{"formula": "low-density non-crystalline SiO2", "case": "one CH4 molecule, bottleneck geometry for a single cell: centre to nearest atom of the empty glass 2.62 Å, ring composition 9 Si and 9 O, shortest guest–glass separation H···O 2.24 Å", "xc": "r²SCAN+rVV10", "remark": "the glass is a bond-switching model", "length of the jump through the saddle point [angstrom]": 4.8, "maximum host-atom displacement between the endpoints of the migration step [angstrom]": 0.1, "ΔE‡ for that one hop from the shallower to the deeper site (coarser settings) [eV]": 0.18, "hopping barrier for that one jump from its deeper minimum, using coarser settings [eV]": 0.29}
{"formula": "CH3CH2O_ads on copper (111)", "xc": "optB88-vdW//rev-vdW-DF2", "remark": "the same calculation in rev-vdW-DF2 missed its lab check", "formation energy referenced to gas-phase CH4, H2O and H2 [eV]": 1.18}